First-principles data

MoCl5 adsorbed on a full inhibitor layer of ethanol (bound by EtOH + OH* → C2H5O* + H2O; 4.1 per nm²), less one molecule per cell, on amorphous TiO2 with 4.1 OH per nm² (1.46 nm² cell) was studied in r2SCAN+rVV10 (remark: one patch of a glass that a learned potential made), where its shortest distance from the molecule's Cl to the surface's Ti equals 2.58 Å, its shortest distance from the molecule's Mo to an inhibitor's O equals 2.03 Å, its height of the precursor's Mo above the undisturbed layer's top heavy atom equals 0.5 Å and its net Bader charge of the adsorbed molecule equals -0.21 e.

Within HSE06 ΔSCF on r2SCAN+rVV10 geometries, a Cl atom (bonded to Si of the surface) of the adsorbed product of the step HfCl4 → HfCl3* + Cl* on bare β-Si3N4 (0001) surface (adsorption density 0.67 nm⁻²) (remark: its lab check passed, but had no case like this; the surface is metastable, as it has a lower form; the product may have lower forms) is found to have a core-level Cl 2p3/2 binding energy (from the vacuum level of the adsorbate-free surface, calibrated to one measured line) of 204.26 eV.

[WF7]⁻(aq) (capped octahedral, singlet) was studied in ωB97M-V/SMD//B3LYP-D4 with no outer waters, where its HOMO energy equals -13.005 eV, its LUMO energy (may be a diffuse state) equals -1.144 eV, its continuum solvation energy equals -195.2 kJ/mol and its dipole moment (about the center of mass) equals 1.44 D.

the isolated neutral O–Re diatomic system (energies in the center-of-mass system, collision at zero impact parameter, lowest state found) was studied in scalar-relativistic PBE0 (remark: not checked against measurements; lacks spin-orbit coupling, which matters here), where its distance of closest approach (at 1 eV) equals 1.315 Å, its distance of closest approach (at 3 eV) equals 1.279 Å, its distance of closest approach (at 10 eV) equals 1.194 Å, its distance of closest approach (at 30 eV) equals 1.059 Å and its distance of closest approach (at 100 eV) equals 0.864 Å.

Within rev-vdW-DF2, cyclo[C(CH2CH3)(Si)CHCHCHCH](ads) on NiSi2(111), Si-terminated is found to have a net Bader charge on the adsorbate of -0.94 e, a work function change on adsorption (one adsorbate per 1.15 nm²) of -0.50 eV and a highest harmonic wavenumber of the adsorbate of 3090 cm-1.

Within transition-state theory on optB88-vdW//r2SCAN+rVV10, the reaction O-H* + Ru(EtCp)2 → O-Ru(EtCp)* + EtCpH (Ru(EtCp)2 = bis(ethylcyclopentadienyl)ruthenium) at a full inhibitor layer of butylphosphonic acid (bound by BuPO3H2 + OH* → PC4H10O3* + H2O; 4.7 per nm²), less one molecule per cell, on a-Ta2O5 with an OH site density of 4.7 sites/nm² (in-plane cell area 1.27 nm², pressure of the gas 10 Pa) (remark: not checked against measurements; from a constrained structure, not a true saddle; one patch of a glass that a learned potential made; the reference layer relaxed to a lower form; the separated products may be too high; the slab has a lower form; with estimated vibrations) is found to have a log10 of the net rate per site in s⁻¹, ignoring competing reactions (150 °C) of -28.0, a log10 of the net rate per site in s⁻¹, ignoring competing reactions (250 °C) of -23.1 and a log10 of the net rate per site in s⁻¹, ignoring competing reactions (350 °C) of -19.7.

Within B2GP-PLYP-D3(BJ)//ωB97X-D3(BJ), the gas-phase dissociation SiMe2Cl2 → SiMe2Cl + Cl (remark: not checked against measurements) is found to have a bond dissociation energy at 0 K of 4.87 eV.

Within PBEsol at r2SCAN's lattice, interstitial H next to interstitial H in HfO2 (Pca21) (charge 0, C1 symmetry, local vibrational mode: the 2nd highest of 4, a rattling of H2 mixed with its rotation, which is far from harmonic) is found to have a harmonic wavenumber of 1210 cm-1.

Within ωB97M-V//ωB97X-D3(BJ), the gas-phase dissociation Ti(NMe2)2(OH)2⁺ → Ti(NMe2)(OH)2⁺ + NMe2 (remark: not checked against measurements) is found to have a dissociation energy at 0 K of 2.54 eV.

Within r2SCAN + harmonic transition-state theory, an O vacancy near the interface of amorphous HfO2 on amorphous InGaZnO4 (1.0 Å into the amorphous InGaZnO4 from interface 1, total charge +1, reaction: H in the O vacancy → the vacancy + H on a nearby anion) (remark: one path at one site in one model; may include a change elsewhere in the stack; only H's modes are counted; no tunnelling; not checked against measurements) is found to have a kinetic isotope effect on the forward rate, hydrogen over deuterium (at 125 °C) of 1.9 and a kinetic isotope effect on the forward rate, hydrogen over deuterium (at 400 °C) of 1.6.

Within PBEsol on HSE06 geometries, a N-on-O antisite defect (N_O) in Si2N2O (Cmc21) (charge +1, spin 1, about Cs symmetry, nucleus: O with 2 Si at 1.62 to 1.63 Å, 5.18 Å from the atom with the most spin, mean of 2 alike) (remark: HSE06, which gave the structure, may spread the hole too far) is found to have an isotropic ¹⁷O hyperfine coupling a of -2.11 MHz, an axial ¹⁷O hyperfine coupling b (A∥ = a + 2b) of -0.58 MHz, a quadrupole coupling eQVzz/h of ¹⁷O of -4.97 MHz and a net spin on the atom (in its Voronoi cell) of 0.007 electrons.

Within HSE06 on r2SCAN geometries, a Zn atom (bonded to 4 O at 1.95 to 2.07 Å) in amorphous In-Ga-Zn oxide (In:Ga:Zn = 2:1:2) (defect-free, quenched sample 3) (remark: such values missed their lab check; a learned potential made the glass) is found to have a quadrupole coupling C_Q of ⁶⁷Zn of 26.9 MHz.

Within RPBE//rev-vdW-DF2, the (101) facet of Rh2Si (Pnma) (outer planes as cut: Rh/Rh/Si/Rh at depths of 0.0/0.2/0.5/0.8 Å, axes: 5.5 × 3.9 × 7.4 Å) (remark: not checked against measurements) is found to have a surface energy (at mid-range chemical potentials) of 2.18 J/m2.

An O atom (bonded to 2 In and 2 Zn; 3.08 Å from the defect) at interstitial H (charge -1; as H on metal; nearest metals Zn at 1.6 Å, Zn at 2.0 Å, Zn at 2.5 Å, Zn at 2.7 Å and Zn at 3.1 Å) in amorphous In-Ga-Zn oxide (In:Ga:Zn = 1:1:4) was studied in HSE06 on r2SCAN geometries (remark: such values missed their lab check; a learned potential made the glass; usually not the lowest form at this charge), where its quadrupole coupling C_Q of ¹⁷O equals -3.46 MHz.

CH2CCCCH* → CHCCCCH* + H* on Mo(110) was studied in RPBE//rev-vdW-DF2 (remark: not checked against measurements), where its reaction energy (each species adsorbed separately) equals -0.34 eV.

Within PBEsol (partly with r2SCAN force constants) + T-matrix and Boltzmann transport, W substituting for Ga (W_Ga) in beta-Ga2O3 (C2/m) (q = +3 defects on Ga(oct) sites at 1E20/cm³, excl. free-carrier scattering) (remark: the same calculation in r2SCAN missed its lab check on dopants that give free carriers; the defect's scattering is probably a little low; the change in the bonds probably reaches beyond the atoms calculated) is found to have a mean phonon-defect scattering rate from the force-constant change alone (1.5 THz) of 150 ns⁻¹, a mean phonon-defect scattering rate from the force-constant change alone (2 THz) of 230 ns⁻¹, a mean phonon-defect scattering rate from the force-constant change alone (3 THz) of 160 ns⁻¹, a mean phonon-defect scattering rate from the force-constant change alone (4 THz) of 130 ns⁻¹ and a mean phonon-defect scattering rate from the force-constant change alone (6 THz) of 130 ns⁻¹.

Within harmonic transition-state theory on rev-vdW-DF2, NHNH* → NHN* + H* on Ir(111) (remark: this method missed its lab check on barriers) is found to have a log10 of the forward rate constant in s⁻¹ (200 °C) of 5.4, a log10 of the forward rate constant in s⁻¹ (300 °C) of 6.8, a log10 of the forward rate constant in s⁻¹ (400 °C) of 7.7, a log10 of the backward rate constant in s⁻¹ (300 °C, per site at unit coverages) of 4.9 and a log10 of the reaction probability per collision from the gas (300 °C) of 0.0.

Within LAK on r2SCAN geometries, an O atom (bonded to 3 In and 1 Zn; 1.85 Å from the defect) at interstitial H (charge +1; as a hydroxyl; nearest metals In at 2.4 Å, Zn at 2.5 Å, In at 2.6 Å, Zn at 2.9 Å and In at 3.2 Å) in amorphous In-Zn-O with In:Zn = 5:1 (remark: such values missed their lab check; a learned potential made the glass) is found to have a quadrupole coupling C_Q of ¹⁷O of 1.55 MHz.

An N atom (in FN; bonded to F, and to 3 Cu of the surface) of reacted NF3 (split into FN (on Cu) and 2 × F (on Cu)) on bare Cu(111) (coverage 1.14 per nm²) was studied in RPBE ΔSCF on r2SCAN+rVV10 geometries (remark: not checked against measurements; other products may be lower), where its core-level N 1s binding-energy shift (relative to N bonded to 3 F in gaseous NF3, after adding the adsorbate-free surface's work function) equals -11.29 eV.

Within r2SCAN+rVV10, Te on S's site in free-standing monolayer 1T-SnS2 (remark: one charge is never the lowest in HSE06 (negative U); such values missed their lab check) is found to have a transition level above valence band (+2/+1) of -0.08 eV, a transition level below conduction band (+2/+1) of 2.04 eV, a transition level relative to the vacuum level (+2/+1) of -7.20 eV, a transition level above valence band (+1/0) of 0.01 eV, a transition level below conduction band (+1/0) of 1.94 eV and a transition level relative to the vacuum level (+1/0) of -7.10 eV.

Within RPA on r2SCAN's orbitals, an excess Li atom in non-crystalline InGaZnO4 (charge state +1, averaged over cells) (remark: not checked against measurements; a learned potential made the glass; from 1 of 3 cells) is found to have a change from r2SCAN in the barrier to migrate 10 Å from its lowest site of 0.03 eV.

Within a collision-limit estimate on PBE0-D3(BJ), the gas-phase reaction Zr(iPr)4 → Zr(iPr)3 + iPr (remark: not checked against measurements) is found to have a log10 of an upper bound on the high-pressure rate constant in s⁻¹ (200 °C) of -9.0, a log10 of an upper bound on the high-pressure rate constant in s⁻¹ (300 °C) of -4.0 and a log10 of an upper bound on the high-pressure rate constant in s⁻¹ (400 °C) of -0.4.

gaseous AlH2Me (name: dihydrido(methyl)aluminium) was studied in ωB97M-V//ωB97X-D3(BJ), where its C 2p share of the orbital emptied by vertical ionization equals 54 %, its H 1s share of the orbital emptied by vertical ionization equals 26 %, its Al 3p share of the orbital emptied by vertical ionization equals 14 % and its root-mean-square radius of the orbital emptied by vertical ionization equals 1.7 Å.

In substituting for Zr (In_Zr) in monoclinic ZrO2 (charge state -1) was studied in r²SCAN (remark: such values missed their lab check), where its initial-state O 1s binding-energy shift from the perfect crystal (one atom 2.1 Å from the defect's centre, the lower in value of 2 sorts there) equals -0.39 eV, its initial-state O 1s binding-energy shift from the perfect crystal (one atom 2.1 Å from the defect's centre, the higher in value of 2 sorts there) equals -0.33 eV, its initial-state O 1s binding-energy shift from the perfect crystal (mean over 2 atoms 2.2 Å from the defect's centre, the lower in value of 2 sorts there) equals -0.40 eV, its initial-state O 1s binding-energy shift from the perfect crystal (one atom 2.2 Å from the defect's centre, the higher in value of 2 sorts there) equals -0.25 eV, its initial-state O 1s binding-energy shift from the perfect crystal (one atom 2.3 Å from the defect's centre) equals -0.24 eV and its initial-state O 1s binding-energy shift from the perfect crystal (one atom 2.4 Å from the defect's centre) equals -0.46 eV.

Within PBE0-D3(BJ)//ωB97X-D3(BJ), the CH2I + I⁻ channel of DEA to gaseous CH2I2 (remark: not checked against measurements) is found to have a thermochemical threshold energy at 0 K of -0.84 eV.

A Si–C defect pair (Si_Hf–C_O) in HfZrO4 (Pc) (alloy with ordered site occupancies, energetically preferred defect structure taken separately for each charge) was studied in HSE (remark: the supercell may bias an open shell's anisotropy; a charge isn't stable at this strain; not checked against measurements), where its change in formation energy at a hydrostatic volume change of -1.5% (charge +1, Fermi level at the valence band top) equals 78 meV, its change in formation energy at -2% biaxial strain in the (001) plane (charge +1, Fermi level at the valence band top) equals -21 meV and its change in formation energy at +2% biaxial strain in the (001) plane (charge +1, Fermi level at the valence band top) equals -83 meV.

Within HSE06 ΔSCF on r2SCAN+rVV10 geometries, a surface Al atom (bonded to 3 N, and to Cl of the adsorbate; 0.1 Å above the adsorbate-free surface's top heavy atom) beside reacted BCl3 (split into BCl2 (on Al and N) and Cl (on Al)) on clean AlN(10-10) (adsorption density 1.08 nm⁻²) (remark: its lab check passed, but had no case like this; its calibration, in a metal, may not carry over; other products may be lower) is found to have a core-level Al 2p3/2 binding energy (from the vacuum level of the adsorbate-free surface, calibrated to one measured line) of 77.58 eV.

Within r2SCAN+rVV10, Sr-doped, O-deficient tetragonal Hf0.5Zr0.5O2 (P42/nmc) with Sr on 3.12% of cation sites and compensating vacancies on 1.56% of O sites (on a (111) polar-phase template at 0% epitaxial strain, in its own energetically favored orientation, one Zr16Hf15SrO63 quasirandom configuration) (remark: not checked against measurements) is found to have a shortest edge of the pseudocubic cell of 5.083 Å, a middle edge of the pseudocubic cell of 5.083 Å and a longest edge of the pseudocubic cell of 5.194 Å.

Zr2Ag (I4/mmm) (r²SCAN geometry) was studied in HSE, where its mean Fermi velocity equals 5.91 ×10⁵ m/s.

Within CCSD(T)//ωB97X-D3(BJ), the gas-phase reaction MoO2Br2 + SiH(OSiH3)3 → MoH(O)2Br + SiBr(OSiH3)3 (second reactant: a molecular model of a hydride; surface modeled: silica) (remark: not checked against measurements) is found to have a reaction enthalpy at 298 K of 38.4 kJ/mol.

Within r2SCAN+rVV10, the etch step *Ga + *OH + HF(g) + HF(g) → *Ga-F + HF(g) + H2O(g) (HF turning OH into H2O, with a second HF as the proton's relay) on GaAs(110), with one OH on each top Ga and one H on each top As (1.35 nm² slab cell) (remark: not checked against measurements; the surface is metastable, as it has a lower form) is found to have an activation barrier (from the adsorbed state) of 0.09 eV, a transition-state energy (relative to the separated reactants) of -1.39 eV, a reverse barrier (from the adsorbed products) of 0.28 eV and an overall barrier (largest rise from any state to a later one, desorption included) of 1.27 eV.

[MoO3(H3SiO4)2(H2O)]²⁻(aq) (octahedral, singlet, ligand bound by 2 O, protonated at O ×6; ligand, in any protonation state: silicate) was studied in ωB97M-V/SMD//B3LYP-D4 with 12 explicit outer waters, where its total intrinsic atomic orbital charge on the outer waters equals -0.14 e.